First-principles data

transition-state theory on ωB97M-V//r2SCAN+rVV10 gives the reaction O-H* + RuCpEt(CO)2 → O-RuEt(CO)2* + CpH (RuCpEt(CO)2 = dicarbonyl(cyclopentadienyl)(ethyl)ruthenium) at a full inhibitor layer of bis(dimethylamino)dimethylsilane (bound by SiMe2(NMe2)2 + H* → SiC4H12N* + C2H7N; 0.7 per nm²) on methylated a-SiO2 representing SiOCH, with surface densities of 2.8 nm⁻² for Si-CH3 and 1.4 nm⁻² for OH (cell footprint 1.45 nm², gas pressure set to 10 Pa) (remark: not checked against measurements; one patch of a glass that a learned potential made; the slab may have a lower form; with estimated vibrations) a log10(net TOF / s⁻¹) at 150 °C, without competing reactions of -19.7, a log10(net TOF / s⁻¹) at 250 °C, without competing reactions of -15.4 and a log10(net TOF / s⁻¹) at 350 °C, without competing reactions of -12.8.
transition-state theory on HSE06-D3(BJ)//r2SCAN+rVV10 predicts that the reaction [C2H3O2]* + Hf(OiPr)4 → OiPr* + [C2H3O2]Hf(OiPr)3 (Hf(OiPr)4 = tetraisopropoxohafnium) at a full inhibitor layer of acetic acid (bound by AcOH + NH2* → C2H3O2* + NH3; 4.3 per nm²), less one molecule per cell, on amorphous Si3N4 with 4.3 NH2 and 4.3 NH per 100 Å² of surface (cell footprint 1.16 nm², gas pressure set to 10 Pa) (remark: not checked against measurements; crowded by its periodic images; from a constrained structure, not a true saddle; its edge-sharing tetrahedra may be unusually reactive; one patch of a glass that a learned potential made; the slab has a lower form; with estimated vibrations) has a log10(net TOF / s⁻¹) at 150 °C, without competing reactions of -16.9, a log10(net TOF / s⁻¹) at 250 °C, without competing reactions of -14.9 and a log10(net TOF / s⁻¹) at 350 °C, without competing reactions of -13.5.